Calculated properties

[r2SCAN+rVV10] Pd (111) on top of KCl (001) (rock salt structure): separation between the metal and substrate slabs = 2.72 Å
[r2SCAN+rVV10] Pd (001) on top of CdF2 (110) (fluorite structure): separation between the metal and substrate slabs = 2.27 Å